Computed values

Q: What does HSE06 hybrid DFT give for an N-vacancy–2H complex near the interface of an Al2O3 overlayer on Al0.25Ga0.75N(0001) (in the Al0.25Ga0.75N, 1.5 Å away from interface 1 with Al2O3, gallium face (0001)) (remark: one site in one model; the defect moves or rebonds away from this site; includes a wider rearrangement of the stack; an unsure charge correction; its depth differs with its charge; not checked against measurements)?
A: The binding energy against dissociation into 2 free H atoms (positive = bound), with charge +2 conserved is 3.47 eV.

Task: estimate the HISS result for O vacancy with 2 added H atoms near the amorphous La2O3/amorphous SiO2 interface (d_int = 1.8 Å (in a-La2O3, from interface #1)) (remark: one site in one model; a nearby site is lower; a lower state of another sort isn't counted; includes a wider rearrangement of the stack; not checked against measurements).
Answer: binding energy against dissociation into 2 free H atoms (positive = bound), with charge +1 conserved 5.58 eV

Q: What does r2SCAN meta-GGA give for defect complex V_O + 2 H near the heterointerface of a monoclinic HfO2(001) film on amorphous SiO2 (within monoclinic HfO2, 5.9 Å away from interface no. 1) (remark: one site in one model; its depth differs with its charge; not checked against measurements)?
A: The binding energy (positive if bound) relative to 2 free H atoms (Fermi level at the CBM of monoclinic HfO2) is 5.87 eV.

Task: estimate the HISS result for an O-vacancy–2H complex near the interface of a SiO2 overlayer on GaN(1-100) (d_int = 0.7 Å (in a-SiO2, from interface #1)) (remark: one site in one model; the passivant doesn't stay bonded at the defect; not checked against measurements).
Answer: binding energy w.r.t. 2 gas-phase H atoms (positive when bound), Fermi level at the valence band edge of GaN 8.17 eV